Computed values

Task: estimate the PBE0-D3(BJ)//ωB97X-D3(BJ) result for homolytic cleavage of the Ni–S bond in gaseous NiS (remark: not checked against measurements).
Answer: bond cleavage energy at 0 K 3.35 eV

Task: estimate the CCSD(T)//ωB97X-D3(BJ) result for H⁻ production by DEA to gas-phase N2H with N2 as the neutral fragment (parent molecule: diazenyl radical) (remark: not checked against measurements; the neutral has a lower form).
Answer: Eth (thermochemical, 0 K) -1.12 eV

Task: estimate the scalar-relativistic r2SCAN result for the isolated neutral Be–Pb diatomic system (in the lowest electronic state located).
Answer: energy gap between the two lowest electronic configurations found at 0.6 Å 0.17 eV, energy gap between the two lowest electronic configurations found at 0.7 Å 0.60 eV, energy gap between the two lowest electronic configurations found at 0.8 Å 0.45 eV, energy gap between the two lowest electronic configurations found at 0.9 Å 0.09 eV, energy gap between the two lowest electronic configurations found at 1 Å 0.19 eV and energy gap between the two lowest electronic configurations found at 1.1 Å 0.33 eV

Task: estimate the HSE06 hybrid DFT result for monoclinic (P21/c) ZrO2 with Si on 6.25% of the cation sites and Ce on 6.25% of the cation sites (stress-free, one quasi-random Zr28Si2Ce2O64 cell) (remark: not checked against measurements; the monoclinic phase is strongly distorted).
Answer: pseudocubic short-axis length 5.154 Å, intermediate pseudo-cubic cell parameter 5.156 Å and longest pseudocubic lattice parameter 5.390 Å

Task: estimate the optB88-vdW//rev-vdW-DF2 result for the reaction Al(CH3)Cl2* → AlCl2* + CH3* on Al/Ir-terminated IrAl(110) (remark: this method puts whole depositions too far uphill).
Answer: ΔE_rxn (species adsorbed separately) -0.14 eV

Task: estimate the rev-vdW-DF2 result for MoOCl4* + B* -> MoOCl3* + BCl* on Mo (110) (remark: the barrier may be far too high, as the path may not begin at the reactant's lowest pose).
Answer: d(Mo–Cl) at the transition state for the bond being cleaved 2.77 Å, dTS(Cl-B), forming bond 2.19 Å, absolute value of the transition-state imaginary frequency, frozen slab 216 cm-1, net charge on the adsorbate at the saddle point (Bader partitioning) -2.57 e and ZPE(TS) − ZPE(reactant state) -0.02 eV

Q: What does RPBE//r2SCAN+rVV10 give for the reaction Hf(OtBu)4 → C16H35HfO4* + H* (by C-H scission; Hf(OtBu)4 = tetrakis(tert-butoxo)hafnium) on clean (111) facet of Cu (lateral cell area: 1.48 nm²) (remark: r2SCAN+rVV10 missed its lab check on barriers)?
A: The ΔE‡ (from the adsorbed state) is 1.53 eV and the TS energy relative to separated reactants is 4.22 eV.

Q: What does ωB97X-D3(BJ) give for gaseous Mo(N2) (name: (dinitrogen)molybdenum)?
A: The ZPVE is 0.159 eV.